First-principles data

Q: What does DFT (LDA) give for Y2Ag2MgSn (space group P3m1)?
A: The volume is 22 Å³/atom.

Task: estimate the MACE-MPA-0 (machine-learned potential) result for Fe6 Ge3 Li1 Si1 (space group R3m, #160) (-3.6% uniaxial strain along [0001]).
Answer: volume 12 Å³/atom